Calculated properties

amorphous In-Ga-Zn-O (In:Ga:Zn = 5:1:6), O atom (bonded to 1 In, 1 Ga and 1 Zn at 1.79 to 2.07 Å), defect-free, quenched sample 3 by LAK on r2SCAN geometries (remark: such values missed their lab check; a learned potential made the glass) => C_Q(¹⁷O) 5.45 MHz
amorphous InGaZnO4, O atom (neighbours Ga at 1.76 Å (which has 4 O), In at 1.99 Å (4 O); 3.55 Å from the defect) at an O vacancy holding one H (charge -1; as H on metal; the missing O was bonded to 2 In and 1 Zn; nearest metals In at 1.9 Å, Zn at 2.2 Å, In at 2.2 Å, Ga at 3.3 Å and Ga at 3.6 Å) by LAK on r2SCAN geometries (remark: such values missed their lab check; a learned potential made the glass; it may ionize in a larger cell; metals trap two of the electrons, and in HSE06 such forms are almost never as stable as charge +1; includes a lasting rearrangement of the glass) => C_Q(¹⁷O) 5.07 MHz, EFG asymmetry parameter η 0.64
amorphous In-Ga-Zn-O (In:Ga:Zn = 1:4:1), O atom (bonded to 1 In and 2 Ga at 1.86 to 2.06 Å), defect-free, quenched sample 2 by LAK on r2SCAN geometries (remark: such values missed their lab check; a learned potential made the glass) => C_Q(¹⁷O) 5.37 MHz
amorphous In-Ga-Zn-O (In:Ga:Zn = 2:1:1), O atom (bonded to 2 In and 1 Zn; 3.93 Å from the defect) at interstitial H (charge -1; as a hydroxyl; nearest metals In at 2.6 Å, In at 2.6 Å, Ga at 2.6 Å, In at 3.0 Å and In at 3.1 Å) by r2SCAN (remark: such values missed their lab check; a learned potential made the glass; it may ionize in a larger cell; metals trap two of the electrons, and in HSE06 such forms are almost never as stable as charge +1; includes a lasting rearrangement of the glass) => C_Q(¹⁷O) 3.64 MHz, EFG asymmetry parameter η 0.87
amorphous In-Ga-Zn-O (In:Ga:Zn = 1:1:2), O atom (bonded to 2 In, 1 Ga and 1 Zn at 2.00 to 2.28 Å), defect-free, quenched sample 6 by LAK on r2SCAN geometries (remark: such values missed their lab check; a learned potential made the glass) => C_Q(¹⁷O) 2.31 MHz
amorphous oxide of In and Zn in the atomic ratio 1:1, O atom (bonded to 3 In at 2.08 to 2.12 Å), defect-free, quenched sample 1 by r2SCAN with semicore states (remark: such values missed their lab check; a learned potential made the glass) => C_Q(¹⁷O) 4.28 MHz
amorphous oxide of In and Ga in the atomic ratio 1:2, O atom (bonded to 3 Ga at 1.86 to 1.95 Å), defect-free, quenched sample 1 by LAK on r2SCAN geometries (remark: such values missed their lab check; a learned potential made the glass) => C_Q(¹⁷O) 4.10 MHz
amorphous oxide of Ga and Zn in the atomic ratio 1:5, O atom (bonded to 3 Zn at 1.86 to 1.90 Å), defect-free, quenched sample 2 by r2SCAN (remark: such values missed their lab check; a learned potential made the glass) => C_Q(¹⁷O) 4.31 MHz, EFG asymmetry parameter η 0.58
amorphous In-Ga-Zn-O (In:Ga:Zn = 4:2:3), O atom (bonded to 1 In and 3 Zn; 3.74 Å from the defect) at interstitial H (charge -1; as H on metal; nearest metals In at 1.8 Å, Ga at 2.3 Å, Ga at 2.7 Å, Zn at 2.8 Å and Zn at 3.0 Å) by LAK on r2SCAN geometries (remark: such values missed their lab check; a learned potential made the glass; usually not the lowest form at this charge) => C_Q(¹⁷O) 1.80 MHz
amorphous In-Ga-Zn-O (In:Ga:Zn = 1:3:6), O atom (bonded to 1 Ga and 2 Zn; to 1 Ga and 3 Zn without the defect; 2.60 Å from the defect) at interstitial H (charge +1; as a hydroxyl; nearest metals Zn at 2.4 Å, Zn at 2.5 Å, Zn at 2.6 Å, Zn at 2.8 Å and Zn at 2.9 Å) by r2SCAN (remark: such values missed their lab check; a learned potential made the glass; includes a lasting rearrangement of the glass) => C_Q(¹⁷O) 5.26 MHz, EFG asymmetry parameter η 0.58
amorphous oxide of In and Zn in the atomic ratio 2:1, O atom (bonded to 2 In and 2 Zn; 2.98 Å from the defect) at an O vacancy holding two H (charge 0; as two H on metals; the missing O was bonded to 2 In and 2 Zn; nearest metals In at 2.1 Å, Zn at 2.2 Å, Zn at 2.3 Å, In at 2.3 Å and Zn at 3.3 Å) by HSE06 on r2SCAN geometries (remark: such values missed their lab check; a learned potential made the glass) => C_Q(¹⁷O) 2.56 MHz
amorphous In-Ga-Zn oxide (In:Ga:Zn = 1:2:1), O atom (bonded to 3 Ga; 2.96 Å from the defect) at interstitial H (charge -1; as a hydroxyl; nearest metals Ga at 2.4 Å, In at 2.5 Å, Ga at 3.0 Å, In at 3.3 Å and Ga at 3.3 Å) by r2SCAN (remark: such values missed their lab check; a learned potential made the glass; metals trap two of the electrons, and in HSE06 such forms are almost never as stable as charge +1; includes a lasting rearrangement of the glass) => C_Q(¹⁷O) 5.67 MHz, EFG asymmetry parameter η 0.29
amorphous oxide of Ga and Zn in the atomic ratio 2:1, O atom (bonded to 2 Ga and 1 Zn; 2.88 Å from the defect) at an O vacancy holding one H (charge +1; as H on metal; the missing O was bonded to 2 Ga and 2 Zn; nearest metals Ga at 1.8 Å, Zn at 2.1 Å, Ga at 2.4 Å, Zn at 2.6 Å and Ga at 3.4 Å) by HSE06 on r2SCAN geometries (remark: such values missed their lab check; a learned potential made the glass) => C_Q(¹⁷O) 6.05 MHz
amorphous In-Ga-Zn-O (In:Ga:Zn = 1:1:4), O atom (bonded to 1 In, 1 Ga and 1 Zn; 3.45 Å from the defect) at interstitial H (charge -1; as a hydroxyl; nearest metals Zn at 2.5 Å, Zn at 2.6 Å, In at 2.7 Å, In at 2.8 Å and Zn at 2.9 Å) by HSE06 on r2SCAN geometries (remark: such values missed their lab check; a learned potential made the glass; it may ionize in a larger cell; metals trap two of the electrons, and in HSE06 such forms are almost never as stable as charge +1) => C_Q(¹⁷O) -4.27 MHz
amorphous In-Ga-Zn-O (In:Ga:Zn = 2:1:2), O atom (bonded to 3 In; to 4 In without the defect; 2.85 Å from the defect) at an O vacancy (charge +2; the missing O was bonded to 2 In and 2 Zn; nearest metals Zn at 1.8 Å, In at 2.3 Å, Zn at 2.9 Å, In at 2.9 Å and Zn at 3.2 Å) by LAK on r2SCAN geometries (remark: such values missed their lab check; a learned potential made the glass; the sign means little, as η is near 1) => C_Q(¹⁷O) -4.46 MHz
amorphous In-Zn oxide (In:Zn = 1:5), O atom (bonded to 1 In and 2 Zn; 3.36 Å from the defect) at an O vacancy holding one H (charge +1; as H on metal; the missing O was bonded to 3 In; nearest metals In at 2.1 Å, In at 2.2 Å, In at 2.9 Å, In at 3.5 Å and Zn at 3.6 Å) by r2SCAN (remark: such values missed their lab check; a learned potential made the glass) => C_Q(¹⁷O) 3.23 MHz, EFG asymmetry parameter η 0.49
amorphous In-Ga-Zn-O (In:Ga:Zn = 2:2:1), O atom (bonded to 4 In; 3.34 Å from the defect) at interstitial H (charge -1; as H on metal; nearest metals Zn at 1.6 Å, In at 2.1 Å, Ga at 2.7 Å, In at 2.8 Å and In at 3.3 Å) by r2SCAN (remark: such values missed their lab check; a learned potential made the glass; usually not the lowest form at this charge; includes a lasting rearrangement of the glass) => C_Q(¹⁷O) -2.59 MHz, EFG asymmetry parameter η 0.59
amorphous oxide of Ga and Zn in the atomic ratio 5:1, O atom (bonded to 3 Ga at 1.86 to 2.07 Å), defect-free, quenched sample 1 by HSE06 on r2SCAN geometries (remark: such values missed their lab check; a learned potential made the glass) => C_Q(¹⁷O) -4.83 MHz
amorphous In-Ga-Zn-O (In:Ga:Zn = 4:1:1), O atom (bonded to 2 In and 1 Ga; to 3 In and 1 Ga without the defect; 1.68 Å from the defect) at interstitial H (charge -1; as a hydroxyl; nearest metals Ga at 2.5 Å, In at 2.6 Å, In at 2.7 Å, Ga at 2.8 Å and In at 3.1 Å) by r2SCAN (remark: such values missed their lab check; a learned potential made the glass; metals trap two of the electrons, and in HSE06 such forms are almost never as stable as charge +1; includes a lasting rearrangement of the glass) => C_Q(¹⁷O) 2.02 MHz, EFG asymmetry parameter η 0.89
amorphous In-Ga-Zn oxide (In:Ga:Zn = 3:1:1), O atom (bonded to 3 In and 1 Zn; 3.62 Å from the defect) at an O vacancy holding two H (charge +2; as one H on metal and a hydroxyl; the missing O was bonded to 2 In and 2 Zn; nearest metals In at 2.0 Å, Zn at 2.2 Å, In at 2.4 Å, Zn at 2.7 Å and Zn at 3.1 Å) by LAK on r2SCAN geometries (remark: such values missed their lab check; a learned potential made the glass) => C_Q(¹⁷O) -1.86 MHz
amorphous In-Ga-Zn oxide (In:Ga:Zn = 2:3:1), O atom (bonded to 2 In and 2 Ga; 3.84 Å from the defect) at an O vacancy holding one H (charge -1; as H on metal; the missing O was bonded to 1 In and 2 Ga; nearest metals Ga at 1.8 Å, Ga at 1.8 Å, In at 2.1 Å, Ga at 3.6 Å and Ga at 3.6 Å) by r2SCAN (remark: such values missed their lab check; a learned potential made the glass; it may ionize in a larger cell; metals trap two of the electrons, and in HSE06 such forms are almost never as stable as charge +1) => C_Q(¹⁷O) -2.17 MHz, EFG asymmetry parameter η 0.53
amorphous In-Ga oxide (In:Ga = 1:5), O atom (bonded to 3 Ga; 3.27 Å from the defect) at an O vacancy (charge 0; the missing O was bonded to 3 Ga; nearest metals Ga at 1.5 Å, Ga at 1.6 Å, Ga at 2.3 Å, In at 3.1 Å and Ga at 3.4 Å) by HSE06 on r2SCAN geometries (remark: such values missed their lab check; a learned potential made the glass) => C_Q(¹⁷O) 4.71 MHz
amorphous In-Ga-Zn-O (In:Ga:Zn = 3:1:2), O atom (bonded to 2 In and 2 Zn; 3.04 Å from the defect) at an O vacancy holding two H (charge +2; as one H on metal and a hydroxyl; the missing O was bonded to 1 In, 1 Ga and 2 Zn; nearest metals Zn at 1.7 Å, Ga at 2.0 Å, Zn at 2.1 Å, In at 3.0 Å and Ga at 3.4 Å) by r2SCAN (remark: such values missed their lab check; a learned potential made the glass; includes a lasting rearrangement of the glass) => C_Q(¹⁷O) -1.36 MHz, EFG asymmetry parameter η 0.70
amorphous oxide of In and Ga in the atomic ratio 1:1, O atom (bonded to 1 In and 2 Ga; 2.92 Å from the defect) at an O vacancy (charge 0; the missing O was bonded to 3 Ga; nearest metals Ga at 1.5 Å, Ga at 1.7 Å, Ga at 2.5 Å, In at 3.0 Å and Ga at 3.3 Å) by r2SCAN (remark: such values missed their lab check; a learned potential made the glass) => C_Q(¹⁷O) 6.14 MHz, EFG asymmetry parameter η 0.59